Computed values

| formula | space group | case | theory | remark | result |
|---|---|---|---|---|---|
| Si(110) with a monolayer of F (one on each outermost Si atom) | - | etch step Cl2(g) → Cl (on a further Si and its neighbour Si) + Cl (on the site's own Si), with the surface's Si-Si parted (the first reaction of Cl2 near the Si-Si chain bond of (*Si)(*SiF)2SiF), 1.25 nm² cell | r2SCAN+rVV10 | - | TS bond distance of the Cl–Cl bond cleaved in the reaction 2.48 Å |
| α-quartz SiO2(10-10) (vicinal silanol density 7.6 nm⁻²) | - | Si atom (in SiH3; bonded to 3 H, and to O of the surface) of the adsorbed product of the step O-H* + SiH3(NiPr2) → O-SiH3* + HNiPr2, coverage 0.76 per nm² | r2SCAN ΔSCF on r2SCAN+rVV10 geometries | its lab check passed, but had no case like this; the product may have lower forms | Si 2p3/2 BE (vs. E_vac of the adsorbate-free surface, one-point calibration to experiment) 107.41 eV; XPS chemical shift of Si 2p3/2 from the substrate component -1.38 eV; Si 2p3/2 CLS in the initial-state approximation, relative to the substrate peak -1.45 eV; final-state term of ΔEB(Si 2p3/2) relative to the substrate peak 0.07 eV |
| splitting of surface-bound SiH3N(CH3)2 into adsorbed SiH2N(CH3)2 and one hydrogen adatom on the silicon-terminated (112) face of tetragonal WSi2 precovered with 12.9 oxygen atoms per square nanometer | - | 1.24 nm² cell | harmonic transition-state theory on r2SCAN+rVV10//rev-vdW-DF2 | the same calculation in rev-vdW-DF2 missed its lab check on clean surfaces' barriers; the surface itself rearranges; may include a further rebuilding of the surface; may be too fast, as any rise to the separated fragments isn't counted | decadic logarithm of the forward rate coefficient in s⁻¹ at 200 °C -1.2; decadic logarithm of the forward rate coefficient in s⁻¹ at 300 °C 1.2; decadic logarithm of the forward rate coefficient in s⁻¹ at 400 °C 2.9 |
| F-covered Nb(110) at a coverage of 6.5 F atoms/nm², starting from the clean surface | - | removal of one surface atom as NbF5(g), 0.92 nm² cell | RPBE//r2SCAN+rVV10 | not checked against measurements; an upper bound | removal energy at the easiest site found, with any ligands taken from the surface 5.23 eV |
| wurtzite AlN | P63mc | Hf on Al's site next to a vacancy of Al, charge -1, spin 1/2, about C1 symmetry, nucleus: N with 3 Al at 1.87 to 1.89 Å, with the most spin | r2SCAN on HSE06 geometries | in a test radical the isotropic part was over 25% off the all-electron value | ¹⁴N isotropic hyperfine coupling constant 50.0 MHz; dipolar hyperfine coupling T of ¹⁴N (A∥ = A_iso + 2T) 36.0 MHz |
| amorphous phase of In-Ga-Zn-O with 3:2:1 cation stoichiometry | - | O atom (bonded to 2 In, 1 Ga and 1 Zn; 3.40 Å from the defect) at an O vacancy with one H 2.4 Å away (charge -1; as H on metal; the missing O was bonded to 1 In, 1 Ga and 2 Zn; the metals nearest to the vacant site are In at 1.7 Å, In at 1.9 Å, Ga at 2.5 Å, In at 2.5 Å and In at 3.4 Å) | DFT (r2SCAN) | not checked against measurements; a learned potential made the glass; it may ionize in a larger cell; metals trap two of the electrons, and in HSE06 such forms are almost never as stable as charge +1; without the cell's charged background, about 0.2 eV higher per unit of positive charge; with the core hole its sign may differ | initial-state oxygen 1s core-electron binding energy minus its mean value in the film without defects 0.20 eV; defect-induced initial-state shift in the O 1s binding energy of the same atom 0.05 eV |
| polar orthorhombic (Pca21) HfO2 with Li on 6.25% of the cation sites and compensating vacancies on 4.69% of the O sites | - | stress-free, one quasi-random Hf30Li2O61 cell | hybrid DFT (HSE06) | not checked against measurements | a-axis length 5.209 Å; cell length b 5.044 Å; c lattice parameter 5.090 Å |
| perovskite-type CaTiO3 with 2 In on the Ti sublattice and 1 vacancy on the O sublattice per 8 formula units | - | lowest arrangement found, stress-free, space group P1, pseudocubic axes a ≤ b ≤ c | DFT (LDA) | not checked against measurements; the cell is polar, so this may be a frozen ferroelectric's response; includes local shifts around the defects | P_ionic from formal oxidation states 7.3 μC/cm2 |
| gallium monophosphide (GaP) | - | Cd_Ga–Cd_Ga center, charge -1, spin 1/2, about C2v symmetry, nucleus: Ga with 4 P at 2.33 to 2.37 Å, 4.48 Å from the atom with the most spin, mean of 4 alike | PBEsol on HSE06 geometries | - | spin density integrated over the atom's Voronoi cell 0.001 electrons |
| gallium mononitride (GaN) | - | point defect Pt_Ga, charge +2, spin 1/2, about Cs symmetry, nucleus: N with 4 Ga at 1.92 to 1.96 Å, 4.91 Å from the atom with the most spin, mean of 2 alike | r2SCAN on HSE06 geometries | - | quadrupolar coupling constant CQ for nitrogen-14 0.18 MHz; spin density integrated over the atom's Voronoi cell 0.027 electrons |
| monoclinic hafnium(IV) oxide | No. 14 | Y_Hf–Ta_Hf center, in its lowest form at each charge | HSEsol | not checked against measurements | relaxation volume of the defect with charge +1, electron chemical potential at the VBM 1.8 Å³; relaxation volume (charge state +1, electron reservoir at the CBM) 3.7 Å³ |
| zinc-blende Si0.5Ge0.5 | - | Sb_Si–P_Ge center, an ordered alloy, charge +1, spin 1/2, about C3v symmetry, nucleus: Si with 4 Ge at 2.40 Å, 5.83 Å from the atom with the most spin, mean of 3 alike | hybrid DFT (HSE06) | - | spin density integrated over the atom's Voronoi cell 0.013 electrons; spin-up minus spin-down s occupation in the atom's PAW sphere 0.003 electrons; site-projected net spin of p character (PAW sphere) 0.004 electrons |
| HfZrO4 | Pc | La on Hf's site next to interstitial H, polar orthorhombic phase, Hf and Zr in alternate (001) planes, charge -1, spin 1/2, about C1 symmetry, nucleus: Zr with 7 O at 2.07 to 2.30 Å, with the most spin | hybrid DFT (HSE06) | hardly checked against measurements for such a metal; this charge is never the stable one; much of the isotropic part may be the PAW potential's error; the isotropic part is numerically unsure by about 3 MHz; the orbital term is left out, and may be large; the isotropic part lacks core polarization | ⁹¹Zr Fermi contact term A_iso 18.3 MHz |
| Rh(111) surface, no adsorbates or surface termination groups | - | reaction WCl4* → WCl3* + Cl* (further dissociation; following WCl5 → WCl4* + Cl*; the grafted W is bonded to four Rh of the surface), 0.99 nm² cell | rev-vdW-DF2//r2SCAN+rVV10 | not checked against measurements; its electronic state is in doubt; other bonds change too; r2SCAN+rVV10's magnetism here may be an artefact | Ea,rev 0.25 eV |
| Mg at the coincidence interface of Ru(0001) with O-terminated α-quartz SiO2(0001) | - | one solute atom per 0.82 nm², matched at 13:4 surface cells, rotated by 13.9°, SiO2 strained by -0.9% and -0.9% | RPBE | the same calculation in r2SCAN missed its lab check; an idealized interface, with no sites tried inside the SiO2; a lower, rearranged form isn't counted; the fracture surfaces are metastable; the bare oxygen-rich face may have a lower form | Rice-Wang change in work of separation per solute atom, solute on the Ru fracture surface (negative if embrittling) 1.59 eV |
| non-crystalline Ga-Zn oxide of metal composition Ga:Zn = 5:1 | - | Ga atom (with a share of the trapped electrons; neighbours O at 1.90, 1.91, 1.94 and 2.24 Å; nearest metal Ga at 2.76 Å; 1.72 Å from the defect) at an O vacancy with one H 2.4 Å away (charge -1; as H on metal; the missing O was bonded to 3 Ga; the metals nearest to the vacant site are Ga at 1.5 Å, Ga at 1.7 Å, Ga at 2.1 Å, Ga at 3.1 Å and Zn at 3.4 Å) | LAK on r2SCAN geometries | such values missed their lab check; a learned potential made the glass; metals trap two of the electrons; the sign means little, as η is near 1 | C_Q (e²qQ/h) of ⁷¹Ga 18.4 MHz; electric-field-gradient (EFG) asymmetry η 0.93 |